First-principles data

compound  symmetry  case  method  cell volume per atom [Å³/atom]
RuWO5  Amm2  -  PBEsol  12.8
BaAl$_4$  I4/mmm  +1.5% biaxial strain in the (001) plane  SevenNet-l3i5 (machine-learned potential)  24.2